Computed values

Compound; System; Method; Remark; ε(+1/0) − E_VBM, Si [eV]; ε(-1/-2) − E_VBM, Si [eV]
Au_Si–H complex near the Si(001)/SiO2 interface; 3.6 Å deep in Si, measured from interface 1; r²SCAN; "one site in one model; one charge is only metastable; not checked against measurements"; -0.21; 1.08